surface reaction between N(CH₃)₂* and N₂H₄* giving HN(CH₃)₂* and NH₂NH* on molybdenum (111) | optB88-vdW//rev-vdW-DF2 (remark: not checked against measurements) | ΔE_rxn (species adsorbed separately) -0.57 eV
otherwise H-covered Si(001)-2×1, strained by −3.0% in its plane, reaction Cl* + H* → HCl(g) (recombinative desorption) with one atom from each of two neighbouring top atoms that aren't dimerised (SiH-Cl and SiH-H), 2.22 nm² cell | HSE06-D3(BJ)//r²SCAN+rVV10 (remark: not checked against measurements) | ΔE to the non-interacting products (reaction energy) 0.86 eV | ΔE_r to the adsorbed product state, prior to desorption 0.70 eV | energy cost of desorbing the gaseous product from the surface 0.16 eV
amorphous SiO₂ with 4.1 OH/nm², reaction [C5H13O2Si]* + Mo(cht)(CO)3 → [C5H13O2Si]Mo(cht)(CO)2* + CO (Mo(cht)(CO)3 = tricarbonyl(cycloheptatriene)molybdenum) at a full inhibitor layer of trimethoxy(propyl)silane (bound by Si(nPr)(OMe)3 + H* → SiC5H13O2* + CH4O; 2.8 per nm²), less one molecule per cell,, 1.45 nm² cell | ωB97M-V//r²SCAN+rVV10 (remark: not checked against measurements; one patch of a glass that a learned potential made; the slab has a lower form) | reaction energy from the separated reactants to the adsorbed products 0.32 eV | ΔE, separated reactants → separated products 0.44 eV
surface step CH₃N(CH₃)CH₂C(CH₂)O* + O* → CH₃N(CH₃)CHC(CH₂)O* + OH* on the (111) face of copper | r²SCAN+rVV10//rev-vdW-DF2 (remark: not checked against measurements) | ΔE_rxn (species adsorbed separately) -0.05 eV
Si₃₂P₄O₇₄ supercell representing PSG with Si/P = 8, reaction Si-O + NH3 → Si-NH2 + H-O of one molecule with one Si-O bond, at one 1.65 Å bond picked for a low transition state, with the attacked Si bonded to 4 O, and the leaving O to 1 P and 1 Si at an angle of 153° to the bond | PBE0-D3(BJ) on r²SCAN+rVV10 geometries (remark: the same calculation in r2SCAN+rVV10 missed its lab check on reaction energies; the glass is a bond-switching model) | energy change on reaction, starting from the free gas and the gas-free glass (negative when favoured) 0.31 eV
surface step CH₃CH* + O* → CH₂CH* + OH* on the (0001) face of cobalt | optB88-vdW//rev-vdW-DF2 (remark: not checked against measurements) | ΔE_rxn (species adsorbed separately) 0.21 eV
amorphous HfO₂ with 6.7 OH/nm², reaction O-H* + Hf(NO3)4 → O-Hf(NO3)3* + HNO3, 1.19 nm² cell | optB88-vdW//r²SCAN+rVV10 (remark: not checked against measurements; one patch of a glass that a learned potential made) | reaction energy from the separated reactants to the adsorbed products -1.71 eV | ΔE, separated reactants → separated products -1.32 eV | reaction energy for desorption of the gaseous product 0.39 eV
reaction Ta((CH3)3CN)(N(CH3)2)(NH2)* → Ta((CH3)3CN)(N(CH3)2)(NH)* + H* on N-terminated ε-TaN(10-11) | RPBE//rev-vdW-DF2 (remark: this method puts whole depositions too far uphill) | ΔE_rxn (species adsorbed separately) -1.17 eV
the reaction CH3NH2* → CH3* + NH2* on Ru(10-15) | optB88-vdW//rev-vdW-DF2 (remark: not checked against measurements) | ΔE_rxn (species adsorbed separately) -0.90 eV
reaction cyclo[CCCHCHCH]* → CHCHCHCC* on Mo/N-terminated β-Mo2N(001) | RPBE//rev-vdW-DF2 (remark: not checked against measurements) | ΔE_rxn (species adsorbed separately) 0.10 eV
bare W(110), reaction OctSH → C8H17S* + H* (by S-H scission; OctSH = 1-octanethiol), 1.48 nm² cell | RPBE//r²SCAN+rVV10 (remark: not checked against measurements) | reaction energy from the separated reactants to the adsorbed products -1.96 eV
splitting of an AlH adsorbate into aluminum and hydrogen adatoms on the Al₃Ti(110) face terminated by its aluminum layer | RPBE//rev-vdW-DF2 (remark: this method puts whole depositions too far uphill) | ΔE_rxn (species adsorbed separately) 0.09 eV